Computed values

Calculations on In substituting for Si (InSi) in SrPd2GaSi (P4/nmm, no. 129) (sublattice concentration 1/8) with MS-PBEl (remark: doubtful: it includes the strain energy of another functional's geometry) yield a substitution energy E_sub of 0.00 eV.
Calculations on Hf substituting for Mo (HfMo) in Ti2MoPd (P4/mmm, no. 123) (sublattice concentration 1/8) with r²SCAN+rVV10 yield a density of states within about 0.4 eV of the Fermi energy of 0.713 states/eV per atom.
Calculations on a neutral Mg vacancy (site 1 of 3) in Mg3Cd2ZnSe6 (P3m1) (48-atom cell) with mBEEF yield a net spin magnetization integrated over the cell of 1.984 μB and a largest atomic spin magnetic moment of 0.311 μB.
With PBEsol+DMFT, we obtain for a neutral Se vacancy defect (Va(Se)) (next to 1 Mo and 2 V) in Mo3VS6Se2 (Pm, no. 6) (24-atom supercell) a largest lasting magnetic moment of any d shell in the paramagnetic regime of 0.262 μB and a max. d-shell μ_inst of 1.825 μB.